According to PET-OMat-S (machine-learned potential), HfZr2TiC2N2 [C2/m] has a mixing energy relative to HfTi3C2N2 and HfZr3C2N2 in the R-3m structure of 33.74 meV/atom.